Calculated properties

Formula & Theory & Remark & Log10 of the desorption rate constant in s⁻¹ (200 °C) & Log10 of the desorption rate constant in s⁻¹ (300 °C) & Log10 of the desorption rate constant in s⁻¹ (400 °C) \\
\hline
CH$_3$* on Al-terminated NiAl(100) & detailed balance with unit sticking on optB88-vdW//rev-vdW-DF2 & the same calculation in rev-vdW-DF2 missed its lab check on binding energies & -12.2 & -7.4 & -4.1 \\